{"compound": "SrMg2PbGe (strontium magnesium lead germanide)", "space_group": "I4mm", "method": "PET-MAD-S 1.6 (machine-learned potential)", "lowest optical phonon frequency at Γ (imaginary shown as negative) [1/cm]": 30.20}
{"compound": "Ba3SrNi2Sb2O12", "space_group": "P-4m2", "method": "CHGNet 0.3.0 (machine-learned potential)", "lowest optical phonon frequency at Γ (imaginary shown as negative) [1/cm]": -74.66}
{"compound": "Mn2Rh3Sb", "space_group": "P-3m1", "method": "r2SCAN meta-GGA", "lowest optical phonon frequency at Γ (imaginary shown as negative) [1/cm]": 134.6}
{"compound": "ZrSn3SSe7", "space_group": "P3m1", "method": "SevenNet-l3i5+D3(BJ) (machine-learned potential)", "lowest optical phonon frequency at Γ (imaginary shown as negative) [1/cm]": 14.98}
{"compound": "Fe-Cu-Ni compound FeCuNi5", "space_group": "Imm2", "method": "EAM (force field)", "lowest optical phonon frequency at Γ (imaginary shown as negative) [1/cm]": 72.78}
{"compound": "BaPbGa4O8 (barium lead gallium oxide)", "space_group": "Pm", "method": "SevenNet-l3i5 (machine-learned potential)", "lowest optical phonon frequency at Γ (imaginary shown as negative) [1/cm]": 40.45}
{"compound": "LiCd2GaTe4", "space_group": "I-4", "method": "DFT-LDA", "lowest optical phonon frequency at Γ (imaginary shown as negative) [1/cm]": 37.74}
{"compound": "KBaHgBi", "space_group": "F-43m", "method": "PET-MAD-S 1.6 (machine-learned potential)", "lowest optical phonon frequency at Γ (imaginary shown as negative) [1/cm]": 33.46}
{"compound": "Co-Pt-Al compound Co2PtAl4", "space_group": "Imm2", "method": "EAM (force field)", "remark": "doubtful: it relaxed to a cell whose proportions differ from the given one's by over 8%", "lowest optical phonon frequency at Γ (imaginary shown as negative) [1/cm]": 65.70}
{"compound": "Y2Cu2Ge (yttrium copper germanide)", "space_group": "Cmmm", "method": "SevenNet-0 (machine-learned potential)", "lowest optical phonon frequency at Γ (imaginary shown as negative) [1/cm]": 74.64}
{"compound": "SrAuIn2Ge (strontium gold indium germanide)", "space_group": "I4mm", "method": "PET-OMAD-S (machine-learned potential)", "lowest optical phonon frequency at Γ (imaginary shown as negative) [1/cm]": 48.23}
{"compound": "Li4UO5 (lithium uranium oxide)", "space_group": "I4/m", "system": "+0.75% biaxial strain in the (001) plane", "method": "DFT (PBEsol)", "lowest optical phonon frequency at Γ (imaginary shown as negative) [1/cm]": 171.0, "average high-frequency dielectric constant": 4.295, "n_avg (long-wavelength limit, mean over directions)": 2.072, "Δn (ne − no)": 0.075}
{"compound": "Hf3Zr3CoSb2", "space_group": "P-62m", "method": "DFT (PBEsol)", "lowest optical phonon frequency at Γ (imaginary shown as negative) [1/cm]": 88.93}
{"compound": "LaPtGa2", "space_group": "Cmmm", "method": "PET-OMat-S (machine-learned potential)", "lowest optical phonon frequency at Γ (imaginary shown as negative) [1/cm]": 36.30}
{"compound": "BaFeGeO6", "space_group": "P312", "method": "SevenNet-l3i5 (machine-learned potential)", "lowest optical phonon frequency at Γ (imaginary shown as negative) [1/cm]": 85.46}
{"compound": "SrZn2Ga2", "space_group": "P4/nmm", "method": "MACE-MPA-0 (machine-learned potential)", "lowest optical phonon frequency at Γ (imaginary shown as negative) [1/cm]": 49.66}
{"compound": "Zr-Pd compound ZrPd8", "space_group": "I4/mmm", "method": "GFN1-xTB (tight binding)", "lowest optical phonon frequency at Γ (imaginary shown as negative) [1/cm]": 98.23}
{"compound": "Ta3Pd2PtIn3", "space_group": "P-62m", "method": "DFT (PBEsol)", "lowest optical phonon frequency at Γ (imaginary shown as negative) [1/cm]": 55.58}
{"compound": "Y6MoO12", "space_group": "R-3", "method": "r2SCAN+D3(BJ)", "lowest optical phonon frequency at Γ (imaginary shown as negative) [1/cm]": 113.5, "average high-frequency dielectric constant": 4.466, "n_avg (long-wavelength limit, mean over directions)": 2.113, "Δn (ne − no)": -0.057}
{"compound": "La5Si2O12", "space_group": "C2/m", "method": "SevenNet-0 (machine-learned potential)", "lowest optical phonon frequency at Γ (imaginary shown as negative) [1/cm]": -135.8}
{"compound": "CsNa2NbSe4 (cesium sodium niobium selenide)", "space_group": "I-42m", "method": "r2SCAN meta-GGA", "lowest optical phonon frequency at Γ (imaginary shown as negative) [1/cm]": 38.71}
{"compound": "tetragonal YOF", "method": "r2SCAN meta-GGA", "lowest optical phonon frequency at Γ (imaginary shown as negative) [1/cm]": 135.5}
{"compound": "Fe-Co-Al compound Fe6CoAl", "space_group": "P4/mmm", "method": "EAM (force field)", "lowest optical phonon frequency at Γ (imaginary shown as negative) [1/cm]": 122.9}
{"compound": "C12F8AuN5O3", "space_group": "C2", "method": "rVV10", "lowest optical phonon frequency at Γ (imaginary shown as negative) [1/cm]": 29.70}